DFT results

hexagonal In3P2As(10-10) slab (No. 186), 7.3 Å thick film by HSEsol -> computed band gap 1.62 eV
trigonal WCo4Al(10-10) slab (No. 164), 4.0 Å thick film by r2SCAN+rVV10 -> surface energy 2.74 J/m²
rhombohedral Y8PSe4S3 (No. 166), neutral Se self-interstitial, 32 atoms per supercell by TM -> density of states within about 0.4 eV of the Fermi level 0.363 states/eV per atom
tetragonal CdZnPb2As4 (No. 82) by r2SCAN meta-GGA -> volume 28.3 Å³ per atom
monoclinic Zr3S2Se4 (No. 12), nanosheet, 3 monolayers by HSE06+D3(BJ) (remark: doubtful) -> electron effective mass 0.46 electron masses
cubic EuPd3(111) slab (No. 221), 7.1 Å thick film by HSEsol (remark: doubtful: it includes the strain energy of another functional's geometry) -> surface energy 1.18 J/m²
hexagonal LiO (P63/mmc), Pb substituting for Li (site 1 of 2), 1 in 36 by r2SCAN meta-GGA -> substitution energy 5.81 eV
Y3Sb2Se (P-3m1) by r2SCAN+D3(BJ)-ATM (remark: doubtful: it includes the strain energy of another functional's geometry) -> formation energy -1.65 eV per atom
monoclinic In3Ga2AlN6 (No. 3), neutral N-site vacancy (next to 2 Ga and 2 In), 24-atom supercell, referenced to the pure elements by r2SCAN meta-GGA -> formation energy 2.71 eV
hexagonal ordered TiCl1.5Br1.5 (No. 189), neutral Ti-site vacancy, 24-atom supercell, referenced to the pure elements by optB88-vdW -> formation energy 2.48 eV
orthorhombic Ag2AsS3(010) slab (No. 44), 22.8 Å thick film by r2SCAN+D3(BJ)-ATM -> work function 5.64 eV
trigonal La2RhPtP2 (No. 156), neutral La-site vacancy, 54-atom supercell, referenced to the pure elements by mBEEF (remark: doubtful: it includes the strain energy of another functional's geometry) -> formation energy 4.95 eV
Mg3IrZn8 (P3m1) by r2SCAN+rVV10 -> density of states within about 0.4 eV of the Fermi level 0.255 states/eV per atom
LiNbO3-type magnesium metastannate(11-20) slab, 5.3 Å thick film by HSE06 hybrid DFT -> electron affinity 4.41 eV
cubic Li2CdSb(110) slab (No. 225), 9.5 Å thick film by MS-PBEl -> work function 3.46 eV
orthorhombic PtNiCuAl (No. 47) by HSE06 hybrid DFT -> density of states within about 0.4 eV of the Fermi level 0.223 states/eV per atom